Computed values

When monoclinic Ag$_3$BiTe$_4$ (space group C2/m) is calculated with MACE-MPA-0 (machine-learned potential), the lowest optical phonon at the zone centre (negative if imaginary) is 25.15 cm⁻¹.
When tetragonal AsAu$_2$CuSe$_4$ (space group I$\bar{4}$2m) is calculated with MACE-MPA-0 (machine-learned potential), the lowest optical phonon at the zone centre (negative if imaginary) is 21.68 cm⁻¹.